DFT results

When a (001) slab of tetragonal intermetallic Hf3Os2Bi2 (I4/mmm) (slab: large) is calculated with r2SCAN, the r²SCAN ΔE_ads(H) is 1.18 eV.
We ran r2SCAN on a (11-23) slab of rhombohedral magnesium vanadium boride (MgV2B6) (R-3m) (slab: large) and found that its r²SCAN ΔE_ads(H) is -1.12 eV, its r²SCAN ΔE_ads(N) is -1.33 eV and its E_ads(H) − E_ads(N) (r2SCAN) is 0.21 eV.
When Ni9Zn2Ga7 (P-31m) (slab: large) is calculated with r2SCAN, the r²SCAN ΔE_ads(H) is -0.44 eV, the E_ads of CH3 (r2SCAN) is 0.87 eV and the atomic hydrogen adsorption energy minus CH3 adsorption energy from the r²SCAN meta-GGA is -1.31 eV.
When the (001) surface of Ti2GaSi3 (Pmma) (slab: large) is calculated with r2SCAN, the r²SCAN ΔE_ads(H) is -0.09 eV, the E_ads of CO (r2SCAN) is -1.37 eV and the atomic hydrogen adsorption energy minus CO adsorption energy from the r²SCAN meta-GGA is 1.29 eV.
When a (210) slab of cubic lithium cobalt hydride (LiCoH3) (Pm-3m) is calculated with r2SCAN, the r²SCAN ΔE_ads(H) is 0.22 eV.
When a (001) slab of monoclinic nickel zinc tin germanide (Ni12Zn9Sn2Ge) (Cm) (slab: large) is calculated with r2SCAN, the r²SCAN ΔE_ads(H) is -0.34 eV, the r²SCAN ΔE_ads(O) is 0.84 eV and the E_ads(H) − E_ads(O) (r2SCAN) is -1.17 eV.
We ran r2SCAN on a (100) slab of tetragonal copper palladium sulfide (CuPd7S8) (P-4) (slab: large) and found that its r²SCAN ΔE_ads(H) is -0.59 eV, its r²SCAN ΔE_ads(S) is -0.70 eV and its E_ads(H) − E_ads(S) (r2SCAN) is 0.11 eV.
We ran r2SCAN on a (20-1) slab of monoclinic Zr8C5O4 (C2/m) and found that its r²SCAN ΔE_ads(H) is 0.09 eV.
We ran r2SCAN on a (001) slab of tetragonal intermetallic Zr3Os2Hg2 (I4/mmm) (slab: large) and found that its r²SCAN ΔE_ads(H) is 0.47 eV.
When a (110) slab of cubic strontium copper oxide (SrCu7O12) (Im-3) is calculated with r2SCAN, the r²SCAN ΔE_ads(H) is -2.40 eV.
We ran r2SCAN on a (112) slab of tetragonal palladium gallium antimonide (Pd6GaSb) (P4/mmm) (slab: large) and found that its r²SCAN ΔE_ads(H) is -0.65 eV, its r²SCAN ΔE_ads(S) is -1.13 eV and its E_ads(H) − E_ads(S) (r2SCAN) is 0.48 eV.
When a (0001) slab of trigonal intermetallic WPt3 (P-3m1) (slab: large) is calculated with r2SCAN, the r²SCAN ΔE_ads(H) is -0.54 eV, the E_ads of OH (r2SCAN) is 1.12 eV and the atomic hydrogen adsorption energy minus OH adsorption energy from the r²SCAN meta-GGA is -1.66 eV.